DFT results

Task: estimate the PBEsol+DMFT result for Nb2SnReSe8 (space group Cm).
Answer: largest screened d-shell local moment in the paramagnetic phase 0.172 μB, max. d-shell μ_inst 1.704 μB and quasiparticle mass enhancement 1.097

Q: What does HISS give for YRu₃AlSn (space group P6/mmm, hexagonal)?
A: The N(E) within ~0.4 eV of EF is 0.496 states/eV per atom.

Q: What does r2SCAN+D3(BJ) give for WSSe (space group P6̄m2, hexagonal) (under biaxial strain of -1% in the (0001) plane)?
A: The electron band mass is 0.43 m0.

Task: estimate the PET-OMat-S (machine-learned potential) result for ScNbMnFe (space group P4₂/mmc, tetragonal) (under biaxial strain of +1.5% in the (001) plane).
Answer: energy difference ΔE with respect to the unstrained lattice 5.809 meV atom⁻¹ and average in-plane stress (tensile positive) 4.086 GPa

Task: estimate the r2SCAN+rVV10 result for NiPt5Zn4 (space group P4/mmm).
Answer: N(E) within ~0.2 eV of EF 0.402 states/eV per atom, spin polarization near EF -41.67 %, maximum local spin moment 1.026 μB and μ_orb of the most magnetic element 0.061 μB

Q: What does SOGGA give for NbSiSe (space group P4/nmm, tetragonal) (remark: doubtful: it includes the strain energy of another functional's geometry)?
A: The ΔEf is -0.77 eV/atom.

Task: estimate the r2SCAN50 result for LiAuBr₂ (space group R3̄m, rhombohedral).
Answer: theoretical band gap 6.70 eV

Q: What does HSE06 give for TaNbCo₂Ag₄ (space group P4̄m2, tetragonal)?
A: The N(E) within ~0.2 eV of EF is 0.480 states/eV per atom.